formula & symmetry & system & theory & volume per atom [Å^3/atom] \\
\hline
InGa2BSb3P & Cm & +1% biaxial strain in the (010) plane & PBEsol & 25.2 \\
Ga4 Ni2 Y1 & I4/mmm & - & r2SCAN+rVV10 & 15.0 \\